Computed values

Ni₁₅O₁₆ (C2/m) by r²SCAN => E_form -1.13 eV atom⁻¹
La₈Cu₇VO₂₄ (Pm3̄m) by r²SCAN+U => density ρ 7.18 g/cm³, energy above the convex hull of competing phases 70 meV atom⁻¹, DOS at EF 0.09 per eV per atom
Mn₂Zn₅Ga (Pbam) by r²SCAN => net magnetization 0.00 Bohr magnetons per atom
La₃Ge₂Si₂ (Immm) by r²SCAN => E_form -0.83 eV atom⁻¹
Nb4Ni4Si7 (I4/mmm), (301) surface, no spin by r²SCAN => work function Φ 4.65 eV
NiCoO₃ (P1̄) by r²SCAN+U => maximum on-site magnetic moment 1.61 Bohr magnetons, μ0M 0.00 T, energy change from FM to the most stable non-FM ordering -19 meV per magnetic atom
NbO (Pm-3m) by r²SCAN => density ρ 7.23 g/cm³, energy above the convex hull of competing phases -51 meV atom⁻¹, E_coh 6.85 eV atom⁻¹, DOS at EF 0.35 per eV per atom; vs observed: density = 7.26 g/cm³ (293 K), cohesive energy = 7.3 eV per atom (heat of atomization of crystalline solid)
lithium metasilicate (Cmc2₁) by HSE06 => calculated band gap 7.21 eV
(010) beta-K2SO4-type barium orthosilicate surface by r²SCAN+rVV10 => E_surf 0.98 J m-2
Pd₂AgAu (R3m) by RPBE (remark: on (0001)) => electrochemical double layer capacitance per unit area at the RPBE level 15.2 μF/cm², potential of zero charge (RPBE) -0.06 V
(111) CoIn₃ surface (P4₂/mnm) by the study of adsorption in BEEF-vdW (on RPBE's structures) => BEEF-vdW error estimate for E_ads(H) 0.09 eV, BEEF-vdW ensemble spread in ΔE_ads(OH) 0.15 eV, BEEF-vdW error estimate for the adsorption energy of H relative to that of OH 0.18 eV
Sn7SiO16 (C2) by r²SCANh => density ρ 6.91 g/cm³, energy above the convex hull of competing phases 86 meV atom⁻¹